Simulation summary

MgAc2O4 (magnesium actinium oxide) in I4/mmm by DFT-PBEsol → compression modulus 141 GPa
TaRuP (tantalum ruthenium phosphide) in F-43m by DFT-r2SCAN → lowest optical phonon frequency at Γ (imaginary shown as negative) 218.9 cm-1, directionally averaged lattice thermal conductivity κL at 300 K 35.96 W/mK, orientation-averaged phonon thermal conductivity at 300 K for isotopically pure material 37.05 W/mK
Pb2LaNbO6 (lead lanthanum niobium oxide) in I4/m by MACE-MPA-0 (machine-learned potential) → formation energy -2.33 eV atom⁻¹
intermetallic MoPt2Cu in P4/mmm by DFT-HSE06 → V/N 14.2 Å³ per atom